DFT results

1. MnIn16GeAs6Se36 [P1]: r2SCAN+rVV10 bulk modulus B 27 GPa
2. hexagonal Al7C3N3 [P6_3mc], H interstitial defect: r²SCAN binding energy Eb of one inserted H atom -0.25 eV, volume change on inserting one H atom 0.8 Å³, change in total magnetization of the cell upon insertion of one H atom 0.00 μ_B